{"formula": "AlIn4GaTe3Se3", "case": "sheet, -0.75% biaxial strain in its plane", "xc": "rSCAN", "remark": "doubtful", "ionisation energy [eV]": 5.79}
{"formula": "Ge2 Ni3 Pt1 Si2", "sg": "Pm", "xc": "GGA-PBE", "remark": "doubtful: it includes the strain energy of another functional's geometry", "E_form [eV per atom]": -0.43}
{"formula": "cubic perovskite lanthanum scandate", "xc": "GGA-PBE", "relative energy vs. the P2/m polymorph [meV/atom]": -15.15}
{"formula": "B1 N2 Sb1", "sg": "C2/m", "xc": "rev-vdW-DF2", "DOS within ~0.2 eV of EF [states/eV per atom]": 0.120}